r²SCAN with a full core hole gives an O atom (neighbours Ga at 1.85 Å (which has 4 O), In at 2.05 Å (5 O), In at 2.12 Å (6 O)) in amorphous In-Ga-Zn oxide (In:Ga:Zn = 3:2:1) (defect-free, quenched sample 4, 1 eV broadening, energy scale calibrated to ZnO's measured peak) (remark: such values missed their lab check; a learned potential made the glass) an O K-edge absorption onset at a cross section of 0.25 Mb of 531.92 eV, an absorption-weighted mean photon energy ⟨E⟩ at the O K edge from 528 to 548 eV of 538.54 eV, an E<sub>peak</sub> (O K-edge XAS, peak 1 of 2) of 534.0 eV and an energy position of oxygen K-edge XANES peak 2 of 2 of 538.7 eV. r²SCAN with HSE06 band edges gives Sn<sub>Mg</sub> in magnesium aluminate spinel (remark: such peaks were too low in GaN) an emission peak energy for radiative hole capture in charge state +1 of 2.79 eV.